Simulation summary

clean Si(001)-(2×1) with rebonded SB steps, reaction Ge2H6(g) → Ge2H5* + H* (dissociative adsorption) at two neighbouring rebonded atoms at a step's foot (bare Si and bare Si), 4.73 nm² surface cell; rev-vdW-DF2//r²SCAN+rVV10 (remark: r2SCAN+rVV10 missed its lab check on barriers; a structure isn't fully relaxed; its electronic state is in doubt; the steps were kept buckled, though a level form with spins is lower in some methods); energy barrier of the reverse step: 1.86 eV
clean Pt(111), one impact of a neutral 14.3 eV Xe atom, incidence angle 45° from the surface normal, impact parameters 0.88 and 1.29 Å to two top-layer Pt atoms, slab at 0 K, at peak force on the projectile; RPBE on r²SCAN geometries (remark: not checked against measurements; one trajectory, not a mean); relative potential energy (reference: substrate at rest, projectile far from the surface): 7.86 eV
CoCl2(10-14), reaction Co* + 2 Cl* + NMe3(g) → Co vacancy + CoCl2(NMe3)(g) at a top Co atom (originally bonded to 5 Cl), 1.49 nm² cell; HSE06-D3(BJ)//r²SCAN+rVV10 (remark: not checked against measurements); net reaction energy per atom removed: 1.69 eV
m-zirconium oxide, Be_Zr center, lowest-energy configuration for each charge state; HSE06 (remark: not checked against measurements); relaxation volume of the defect with charge -2, electron chemical potential at the VBM: 2.9 Å3; ΔV_rel (q = -2, E_F = E_C): 4.1 Å3; strain derivative of the defect formation energy, dE_f/dε, for biaxial tension in the (001) plane, q = -2, E_F at the VBM: -92 meV/%; linear coefficient of E_f(ε) for uniaxial stress in the [100] direction, ε > 0 in tension, charge state -2, ε_F at the VBM: -103 meV/%
ruthenium metal (Ru) (space group P63/mmc); PBEsol; cell parameter a: 2.692 Å; c: 4.247 Å
amorphous In-Ga-Zn-O (In:Ga:Zn = 1:1:4), O atom (bonded to 2 In and 2 Zn; 3.74 Å from the defect) at interstitial H (charge +1; as a hydroxyl; nearest metals Ga at 2.5 Å, Zn at 2.5 Å, Zn at 2.6 Å, Zn at 2.7 Å and In at 2.8 Å); HSE06 on r²SCAN geometries (remark: such values missed their lab check; a learned potential made the glass); ¹⁷O quadrupole coupling C_Q (eQV_zz/h): 2.86 MHz
amorphous Si3N4 with an amorphous Al2O3 overlayer, Si atom (bonded to 2 O at 1.59 to 1.69 Å and 2 N at 1.66 to 1.77 Å; 1.6 Å into the amorphous Si3N4 from the interface) in a stack; HSE06 ΔSCF (remark: atoms' shifts narrowly missed their lab check; one small model of the interface; the frozen core made Si's shifts 12% too large in test molecules); Si 2p XPS peak shift towards higher binding energy from the average position inside the amorphous Si3N4: 0.69 eV
amorphous In-Ga-Zn-O (In:Ga:Zn = 2:2:1), O atom (bonded to 2 In and 1 Ga; 3.90 Å from the defect) at interstitial H (charge -1; as H on metal; nearest metals Ga at 1.6 Å, In at 1.9 Å, Ga at 2.7 Å, Zn at 3.1 Å and Ga at 3.2 Å); LAK on r²SCAN geometries (remark: such values missed their lab check; a learned potential made the glass; usually not the lowest form at this charge); ¹⁷O quadrupole coupling C_Q (eQV_zz/h): 3.43 MHz
monolayer WSe2 with an adsorbed Co_4 cluster, lowest-energy structure found, unreacted with the surface; PBEsol (remark: the same calculation in r2SCAN+rVV10 missed its lab check; rests on an intact structure that is metastable against reacting with the surface; a cluster changed between flat and heaped in this method; the flat form isn't level); per-atom dissociation energy of the supported cluster into isolated adatoms: 0.71 eV; adatom detachment energy (one atom, final state an isolated adatom): 1.68 eV; formation energy per atom with respect to bulk metal: 2.40 eV; energy released per atom on forming the adsorbed cluster from free gas-phase atoms (positive if exothermic): 3.42 eV; binding energy relative to separate adsorbed clusters of 2 and 2 atoms (positive if bound): 0.88 eV
fluorinated monoclinic HfO2(-111) surface (18.3 F/nm²), C atom (bonded to 3 H and O) of intact adsorbed MeOH, θ = 0.76 nm⁻²; HSE06 ΔSCF on r²SCAN+rVV10 geometries (remark: not checked against measurements; the surface is metastable, as it has a lower form; a bond of the surface opens); C 1s BE shift referenced to C with 3 H and one O as bonded neighbours in methanol vapour: 0.52 eV
a-SiO2 with a surface OH coverage of 4.1 per nm², reaction OH* + Si(OH)(OtBu)3 → C12H27O4Si* + H2O (Si(OH)(OtBu)3 = tris(tert-butoxy)(hydroxy)silane), 1.45 nm² supercell; r²SCAN+rVV10 (remark: one patch of a glass that a learned potential made; the slab has a lower form); d_TS(H–O) of the bond formed in the reaction: 1.34 Å; d_TS(Si–O) of the bond formed in the reaction: 1.78 Å; d_TS(O–H) of the bond cleaved in the reaction: 1.12 Å; d_TS(Si–O) of the bond cleaved in the reaction: 1.85 Å; lower limit of the transition-state imaginary frequency: 803 1/cm
Si–H oxidation reaction between Si(OH)F2-H and CH3C(O)OOH in water, 3 extra explicit H2O, [etchant] = 1 M, multistep oxidation pathway; r²SCAN-D4/SMD//B3LYP-D4 (remark: this method missed its lab check; in ωB97M-V/SMD it lies below a neighboring minimum, so is no barrier from that side); relative free energy of the second transition structure (H transfer) at 25 °C, with the sum of the isolated reactants set to zero: 21.1 kJ/mol
planar-constrained hexagonal h-Ga0.75Sc0.25N with 8.33% of the cations replaced by B, fully relaxed, single Ga32Sc12B4N48 SQS; r²SCAN+rVV10; effective coordination number of nitrogen: 3.1; mean N bond length: 1.872 Å
O interstitial defect in amorphous In2O3, where at net charge 0 the defect is a peroxide dumbbell, its two O ends bound to In at 2.13/2.21 Å and 2.18/2.28 Å respectively; HSE06 (relaxed in HSE06) (remark: a learned potential made the glass; not checked against measurements, and a related check on crystals missed; the RPA puts such levels lower in energy; one site in one model); charge-state transition level (0/-2) under the CBM: 0.36 eV
reaction AlH(N(CH3)2)2* → Al(N(CH3)2)2* + H* on Al-terminated γ-TiAl(110); optB88-vdW//rev-vdW-DF2 (remark: this method puts whole depositions too far uphill); reaction energy at infinite separation of the adsorbed species: -0.31 eV
an isolated pair of neutral Tc and Ag atoms, lowest electronic state found; scalar-relativistic r²SCAN; energy of the HOMO with the atoms 0.8 Å apart: -3.68 eV; energy of the HOMO with the atoms 0.9 Å apart: -4.30 eV; energy of the HOMO with the atoms 1 Å apart: -4.25 eV; energy of the HOMO with the atoms 1.1 Å apart: -4.15 eV; energy of the HOMO with the atoms 1.2 Å apart: -4.01 eV; energy of the HOMO with the atoms 1.3 Å apart: -3.85 eV